Calculated properties

- ordered Cd0.5Zn0.5S (Pmc21), lithium atom occupying a cadmium lattice site (Li_Cd): r²SCAN with HSE06 band edges number of unpaired spins in charge state +1 0.00, number of unpaired spins in charge state 0 1, number of unpaired spins in charge state -1 0.00
- Ba3ZnPtO6 (R-3c), zinc-on-platinum antisite defect (Zn_Pt): r²SCAN with HSE06 band edges (remark: further charges may be stable) number of unpaired spins in charge state 0 0.00, number of unpaired spins in charge state -1 1, number of unpaired spins in charge state -2 0.00
- Sr2YTaO6 (P21/c), lanthanum atom occupying a strontium lattice site (La_Sr): r²SCAN with HSE06 band edges (remark: further charges may be stable) number of unpaired spins in charge state +1 0.00, number of unpaired spins in charge state 0 1
- CoGeTe (Pbca), Ge vacancy: r²SCAN with HSE06 band edges (remark: further charges may be stable) number of unpaired spins in charge state -1 3
- γ-orthorhombic B, substitutional aluminum atom (Al_B), 4g (0.33, 0.98, 0): r²SCAN with HSE06 band edges number of unpaired spins in charge state +2 0.00, number of unpaired spins in charge state +1 1, number of unpaired spins in charge state 0 0.00
- benitoite-type KMgP3O9, carbon atom occupying an oxygen lattice site (C_O), 12l Wyckoff site, x = 0.07, y = 0.41, z = 0.12: r²SCAN with HSE06 band edges number of unpaired spins in charge state +3 1, number of unpaired spins in charge state +2 0.00, number of unpaired spins in charge state +1 1, number of unpaired spins in charge state 0 2, number of unpaired spins in charge state -1 1, number of unpaired spins in charge state -2 0.00
- MgGa2SiN4 (I-42m), magnesium vacancy defect (Vac_Mg): r²SCAN with HSE06 band edges (remark: further charges may be stable) number of unpaired spins in charge state +1 3, number of unpaired spins in charge state 0 2, number of unpaired spins in charge state -1 1, number of unpaired spins in charge state -2 0.00
- moskvinite-(Y) (KNa2YSi6O15), sodium vacancy defect (Vac_Na): r²SCAN with HSE06 band edges (remark: further charges may be stable) number of unpaired spins in charge state 0 1, number of unpaired spins in charge state -1 0.00
- Y3CuSiS7 (P63), zirconium atom occupying an yttrium lattice site (Zr_Y): r²SCAN with HSE06 band edges (remark: further charges may be stable) number of unpaired spins in charge state +1 0.00, number of unpaired spins in charge state 0 1
- MgGa2SiAs4 (I-42m), Ga vacancy: r²SCAN with HSE06 band edges (remark: further charges may be stable) number of unpaired spins in charge state +3 0.00, number of unpaired spins in charge state +1 0.00, number of unpaired spins in charge state -2 1, number of unpaired spins in charge state -3 0.00
- chalcopyrite MgSiAs2 (I-42d), silicon vacancy defect (Vac_Si): r²SCAN with HSE06 band edges (remark: further charges may be stable) number of unpaired spins in charge state +2 0.00, number of unpaired spins in charge state +1 1, number of unpaired spins in charge state 0 0.00, number of unpaired spins in charge state -3 1
- CuHgSeBr (Pmma), fluorine atom occupying a selenium lattice site (F_Se): r²SCAN+rVV10 with HSE06 band edges number of unpaired spins in charge state +1 0.00, number of unpaired spins in charge state 0 1, number of unpaired spins in charge state -1 0.00
- 4H-SiC (P63mc), interstitial Ni: r²SCAN with HSE06 band edges (remark: further charges may be stable) number of unpaired spins in charge state +2 2, number of unpaired spins in charge state +1 1, number of unpaired spins in charge state 0 0.00
- baddeleyite-type TaON, tungsten atom occupying a tantalum lattice site (W_Ta): r²SCAN with HSE06 band edges number of unpaired spins in charge state +1 0.00, number of unpaired spins in charge state 0 1, number of unpaired spins in charge state -1 2
- ScF3 (Pm-3m), fluorine vacancy defect (Vac_F): r²SCAN with HSE06 band edges number of unpaired spins in charge state +1 0.00, number of unpaired spins in charge state 0 1, number of unpaired spins in charge state -1 0.00
- As2O5 (P41212), Cr on As's site, site 4a at 0.72 0.72 0: r²SCAN with HSE06 band edges number of unpaired spins in charge state +1 0.00, number of unpaired spins in charge state 0 1, number of unpaired spins in charge state -1 2